First-principles data

DFT-PBEsol run on (111)-oriented Co₃Mn surface (Pm3̄m), 5.9 Å film (remark: doubtful) finished: density of states within about 0.2 eV of the Fermi energy = 1.722 states/eV per atom
DFT-PBE run on (112̄0)-oriented FeCo surface (P6̄m2), 7.4 Å film (remark: doubtful) finished: density of states within about 0.2 eV of the Fermi energy = 2.627 states/eV per atom
DFT-PBEsol run on (110)-oriented TaTiSi₄ surface (F222), 4.1 Å film (remark: doubtful) finished: density of states within about 0.2 eV of the Fermi energy = 0.688 states/eV per atom
DFT-r2SCAN run on (100)-oriented Ni₂YB₂C surface (I4/mmm), 7.1 Å film finished: density of states within about 0.2 eV of the Fermi energy = 0.453 states/eV per atom
DFT-PBEsol run on B1 ScSb finished: density of states within about 0.2 eV of the Fermi energy = 0.186 states/eV per atom, average Fermi velocity = 6.572 10⁵ m/s
r2SCAN+rVV10 run on Ni₂LaGe₂ (I4/mmm) finished: density of states within about 0.2 eV of the Fermi energy = 0.738 states/eV per atom
DFT-PBE run on FePd (R-3m) finished: density of states within about 0.2 eV of the Fermi energy = 0.910 states/eV per atom, average Fermi velocity = 3.726 10⁵ m/s, spin polarization around the Fermi energy = -68.78 %, largest atomic spin magnetic moment = 2.959 Bohr magnetons [lab value: FePd (CuAuI type, P4/mmm): ordered moment 2.85 μB (for Fe)]
DFT-PBEsol run on ordered Sn₀.₅Ge₀.₂₅Si₀.₂₅, (010)-cut slab, about 8 Å thick (on the ordered crystal's own axes) (remark: doubtful) finished: density of states within about 0.2 eV of the Fermi energy = 0.498 states/eV per atom
DFT (LDA) run on (010)-oriented IrTiSi₂ surface (Pmc2₁), 9.3 Å film finished: density of states within about 0.2 eV of the Fermi energy = 0.711 states/eV per atom
DFT-PBEsol run on ThCr2Si2-type Rh₂BaAs₂ finished: density of states within about 0.2 eV of the Fermi energy = 0.645 states/eV per atom
DFT-PBE run on AuInSn (P3m1), (11-20) surface, 7.5 Å film finished: density of states within about 0.2 eV of the Fermi energy = 0.359 states/eV per atom
MS2 run on (112̄0)-oriented MoW₆ surface (R3̄), 11.9 Å film finished: density of states within about 0.2 eV of the Fermi energy = 0.674 states/eV per atom
DFT-r2SCAN run on (100)-oriented FeNaAs surface (P4/nmm), 5.8 Å film (remark: doubtful) finished: density of states within about 0.2 eV of the Fermi energy = 1.078 states/eV per atom
DFT-PBEsol run on (010)-oriented NbTaHfC₃ surface (Imm2), 9.0 Å film finished: density of states within about 0.2 eV of the Fermi energy = 0.225 states/eV per atom
DFT-PBE run on (010)-oriented W₃GeSi₅ surface (Fmm2), 20.7 Å film finished: density of states within about 0.2 eV of the Fermi energy = 0.387 states/eV per atom
DFT-r2SCAN run on (111)-oriented L12 Ga₃Lu surface, 7.2 Å film (remark: doubtful) finished: density of states within about 0.2 eV of the Fermi energy = 0.557 states/eV per atom